At the DFT-r2SCAN level, RbFeCoP2 [No. 119] shows an E_form of -0.52 eV atom⁻¹.
At the DFT-r2SCAN level, Sr3Zn3Si [No. 12] shows an unscreened Drude ħω_p of 2.67 eV, a minimum unscreened ħω_p over polarizations of 1.79 eV, an energy of the lowest plasmon mode of 10.98 eV, a Q_LSP (−ε′/ε″) at 633 nm of 0.08, a solar absorptance αs (opaque) of 47 % and a T_lum (film thickness 10 nm) of 38 %.
According to GW (G0W0@r2SCAN), BiTeSe [No. 12] has a theoretical E_gap of 0.70 eV.
According to r2SCAN+U, YFeF5 [No. 15] has a principal EFG component Vzz at the Y site of -4.84 ×10²¹ V/m², an Y-site field-gradient asymmetry parameter of 0.61, a principal EFG component Vzz at the Fe site of 14.8 ×10²¹ V/m² and a Fe-site field-gradient asymmetry parameter of 0.49.
According to r2SCAN+SOC, C13H10Cl2N2O [No. 2] has a valence-band spin splitting of 0.00 meV, a k-linear spin-splitting coefficient of the valence band of 0.00 eV Å, a conduction-band spin splitting of 0.00 meV and a spin-splitting parameter α of the conduction band of 0.00 eV Å.
At the r2SCAN+rVV10 level, Cs6Au2OCl2 [C2/m] shows an average Cs Bader charge of 0.79 e, an average Au Bader charge of -0.80 e, an average O Bader charge of -1.44 e and an average Cl Bader charge of -0.85 e.
According to DFT-r2SCAN, ZrFeAl4 [Pmma] has an elastic constant C11 of 158 GPa, an elastic constant C12 of 80.5 GPa, an elastic constant C13 of 76.5 GPa, an elastic constant C22 of 210 GPa, an elastic constant C23 of 58.9 GPa and an elastic constant C33 of 227 GPa.
According to r2SCAN shifted to the HSE06 gap, KB4O6F [No. 9] has a direct absorption onset at α = 1 μm⁻¹ of 8.60 eV, a theoretical optical absorption onset relative to Eg of 0.63 eV, a direct absorption onset at α = 10 μm⁻¹ of 8.67 eV, a 589 nm absorption coefficient due to k-conserving transitions of 0.00 per μm and a η_max of an ideal 0.5 μm thick solar cell (direct transitions only) of 0.0 %.
At the DFT-r2SCAN level, YScMn2Ge2C [No. 8] shows a mean atoms-in-molecules (AIM) basin volume for Y of 14.8 Å3, a mean atoms-in-molecules (AIM) basin volume for Sc of 11.5 Å3, a mean atoms-in-molecules (AIM) basin volume for Mn of 13.0 Å3, a mean atoms-in-molecules (AIM) basin volume for Ge of 23.4 Å3 and a mean atoms-in-molecules (AIM) basin volume for C of 15.1 Å3.
According to r2SCAN+rVV10, Fr2In2As2O [C2/m] has a b-axis hole effective mass of 1.2 m_e, a hole effective mass at 24° from [101] of 1.7 m_e and a hole effective mass at 3° from [10−1] of 6.1 m_e.
According to r2SCAN shifted to the HSE06 gap, ErBi2O4I [No. 123] has a refractive index extrapolated to infinite wavelength of 2.41, an ε_inf of 5.81, a 589 nm refractive index of 2.55, a Δn(λ → ∞) of 0.075, a birefringence at 589 nm of 0.094 and a direct absorption onset at α = 1 μm⁻¹ of 2.75 eV.
At the DFT-r2SCAN level, Y2ZrZn [P4/mmm] shows an interband part of Im ε(ω) at a photon energy of 0.5 eV of 59, an interband part of Im ε(ω) at a photon energy of 0.75 eV of 60, an interband part of Im ε(ω) at a photon energy of 1 eV of 49, an interband part of Im ε(ω) at a photon energy of 1.25 eV of 30, an interband part of Im ε(ω) at a photon energy of 1.5 eV of 18 and an interband part of Im ε(ω) at a photon energy of 2 eV of 15.
At the DFT-r2SCAN level, K3TeO4F [No. 215] shows a conduction-band effective mass of 0.80 m_e.
At the r2SCAN+rVV10 level, SrHfBi2 [No. 166] shows a CIELAB lightness of 66, a CIELAB a* (+ red, − green) of 8, a CIE b* of -4 and a chroma C* of 9.
At the DFT-r2SCAN level, LiMg3Rh2 [P-3m1] shows a spectral width of the hyperbolic regime of 0.00 eV and a mean interband ε″ (800–2500 nm) of 37.
At the DFT-r2SCAN level, Ca2IrZnN [No. 123] shows an average volume per atom of 18.9 Å3/atom.
According to r2SCAN+rVV10, CsIn2Sn2Br7 [No. 44] has a conduction-band effective mass of 0.67 m_e.
According to DFT-r2SCAN, AgBi6O4(AsO4)4 [P-1] has a saturation magnetization of 0.026 T.
According to DFT-r2SCAN, Hf3Ti2Rh3 [Immm] has a density of electronic states at εF of 0.54 per eV per atom.
At the r2SCAN+U level, Cd2CoNpO6 [No. 14] shows a conduction-band effective mass of 7.90 m_e.
According to GW (G0W0@r2SCAN), rock-salt SrO [Fm-3m] has a theoretical minimum direct band gap of 5.74 eV, a renormalisation factor Z at the valence-band maximum of 0.76, a quasiparticle renormalization factor Z at the CBM of 0.85, a theoretical energy gap including spin-orbit interaction of 5.60 eV and a theoretical direct band gap with SOC of 5.70 eV. As measured, it has a smallest direct gap of 5.79 eV (NaCl type, single crystal, 2 K, direct gap at X point) and a band gap of 5.8 eV.
According to DFT-r2SCAN, Sc2FeAl3 [No. 194] has a principal EFG component Vzz at the Sc site of 1.50 ×10²¹ V/m², a Sc-site field-gradient asymmetry parameter of 0.03, a Sc quadrupolar coupling magnitude of 8.00 MHz, a highest zero-field quadrupole resonance frequency of the Sc nuclei of 1.71 MHz, a principal EFG component Vzz at the Fe site of -2.56 ×10²¹ V/m² and a Fe-site field-gradient asymmetry parameter of 0.33.
According to DFT-r2SCAN, Mg2[B2O4(OH)](OH) [P21/c] has a conduction-band effective mass of 0.49 m_e.
According to DFT-r2SCAN, Ce2NiN2 [I4/mmm] has an ε′(633 nm) of 9.9 and an imaginary part of the dielectric constant at a wavelength of 633 nm of 19.